Computed values

r²SCAN run on hollandite KRu4O8 finished: density = 6.17 g/cm³, energy above competing phases = -5 meV/atom, cohesive energy = 5.01 eV/atom, states at Fermi level = 0.30 per eV per atom
r2SCAN+rVV10 run on MgIn2As2 (space group R-3m) finished: density = 5.46 g/cm³, energy above competing phases = 56 meV/atom, cohesive energy = 3.04 eV/atom, states at Fermi level = 0.07 per eV per atom
r2SCAN+rVV10 run on HgBe4Se5 (space group Cc) finished: density = 5.52 g/cm³, energy above competing phases = 48 meV/atom, cohesive energy = 3.74 eV/atom
r²SCAN run on Mg4VO5 (space group R-3m) finished: density = 4.04 g/cm³, energy above competing phases = 7 meV/atom, cohesive energy = 5.40 eV/atom
r²SCAN run on Cd3GaCr8AsS15 (space group Pm) finished: density = 4.25 g/cm³, cohesive energy = 3.86 eV/atom
r2SCAN+U run on Y2VMoO6 (space group R3) finished: density = 5.65 g/cm³, energy above competing phases = 54 meV/atom
r2SCAN+U run on Li3Mg2Ni2RuO8 (space group Fmm2) finished: density = 4.76 g/cm³
r²SCAN run on Ca2Ni3 (space group P4_332) finished: density = 4.61 g/cm³, energy above competing phases = 234 meV/atom, cohesive energy = 3.51 eV/atom, states at Fermi level = 0.59 per eV per atom
r2SCAN+rVV10 run on MgMn2Te3 (space group I4/mmm) finished: density = 5.11 g/cm³, energy above competing phases = 123 meV/atom, cohesive energy = 3.31 eV/atom
r2SCAN+U run on NaNiO2 (space group Pna21) finished: density = 3.63 g/cm³, energy above competing phases = 164 meV/atom; vs measured: NaNiO2 (monoclinic low-temperature form, C2/m): density = 4.72 g/cm³
r2SCAN+rVV10 run on HfTiSbSe6 (space group C2/m) finished: density = 6.06 g/cm³, energy above competing phases = 51 meV/atom, cohesive energy = 4.38 eV/atom
r2SCAN+rVV10 run on Al3CO2 (space group P1) finished: density = 3.32 g/cm³, energy above competing phases = 122 meV/atom, cohesive energy = 5.94 eV/atom
r2SCAN+rVV10 run on indium antimonide (InSb) (space group P-3m1) finished: density = 5.93 g/cm³, energy above competing phases = 174 meV/atom, cohesive energy = 2.75 eV/atom, states at Fermi level = 0.07 per eV per atom; vs measured: InSb (F-43m): density = 5.775 g/cm³ (298 K); InSb (zincblende, F-43m): cohesive energy = 2.8 eV per atom
r2SCAN+rVV10 run on Sc2SiSe5 (space group Imm2) finished: density = 4.43 g/cm³, energy above competing phases = 49 meV/atom, cohesive energy = 4.72 eV/atom
r2SCAN+rVV10 run on Bi2RuO5(O2) (space group P-1) finished: density = 7.61 g/cm³, energy above competing phases = 158 meV/atom, cohesive energy = 4.13 eV/atom, states at Fermi level = 0.09 per eV per atom
r²SCAN run on CsAgSn2 (space group Fd-3m) finished: density = 5.46 g/cm³, energy above competing phases = 57 meV/atom, cohesive energy = 2.69 eV/atom, states at Fermi level = 0.14 per eV per atom
r2SCAN+rVV10 run on Sc2GeSe5 (space group Pmm2) finished: density = 4.73 g/cm³, energy above competing phases = 40 meV/atom, cohesive energy = 4.56 eV/atom
r2SCAN+rVV10 run on YRuGaSb3 (space group Cmce) finished: density = 7.55 g/cm³, energy above competing phases = 220 meV/atom, cohesive energy = 4.19 eV/atom, states at Fermi level = 0.53 per eV per atom
GGA-PBEsol run on Fe2TiAl (space group Fm-3m) finished: density = 6.49 g/cm³, energy above competing phases = -43 meV/atom, states at Fermi level = 0.87 per eV per atom
r²SCAN run on TmSc3O6 (space group R3) finished: density = 5.47 g/cm³, energy above competing phases = 45 meV/atom
r2SCAN+U run on Fe6In7GaO21 (space group Pm) finished: density = 6.22 g/cm³, energy above competing phases = 10 meV/atom
r²SCAN run on VWB (space group Pnma) finished: density = 12.13 g/cm³, cohesive energy = 6.81 eV/atom, states at Fermi level = 0.304 per eV per atom
r²SCAN run on RaAg2Au4 (space group P-1) finished: density = 12.80 g/cm³, energy above competing phases = 26 meV/atom, cohesive energy = 3.33 eV/atom, states at Fermi level = 0.24 per eV per atom
r²SCAN run on Mg2Fe6Ni6As7 (space group P-6) finished: density = 7.28 g/cm³, energy above competing phases = 112 meV/atom, cohesive energy = 3.97 eV/atom, states at Fermi level = 0.48 per eV per atom
GGA-PBEsol run on MgCoN (space group Pnma) finished: density = 5.13 g/cm³, energy above competing phases = 192 meV/atom, states at Fermi level = 0.27 per eV per atom
r²SCAN run on LaSi2N3 (space group Pnma), spin-paired calculation finished: density = 4.72 g/cm³, cohesive energy = 5.96 eV/atom
r2SCAN+U run on Cu4FeTiO6 (space group P1) finished: density = 5.47 g/cm³, energy above competing phases = 26 meV/atom
r2SCAN+rVV10 run on La3ScAs4 (space group R-3m) finished: density = 5.85 g/cm³, energy above competing phases = 44 meV/atom, cohesive energy = 5.38 eV/atom, states at Fermi level = 0.07 per eV per atom
r²SCAN run on CaIn3Ge4 (space group P3m1) finished: density = 5.59 g/cm³, energy above competing phases = 34 meV/atom, cohesive energy = 3.30 eV/atom, states at Fermi level = 0.19 per eV per atom
r2SCAN+rVV10 run on Sb2Si3S6 (space group P-1) finished: density = 2.89 g/cm³, energy above competing phases = 31 meV/atom, cohesive energy = 4.09 eV/atom
r²SCAN run on TlCo2S2 (space group I4/mmm), spin-paired calculation finished: density = 7.25 g/cm³, cohesive energy = 3.77 eV/atom, states at Fermi level = 1.623 per eV per atom
r2SCAN+rVV10 run on Ga2TiS5 (space group P2_1/m), spin-paired calculation finished: density = 3.28 g/cm³, cohesive energy = 4.31 eV/atom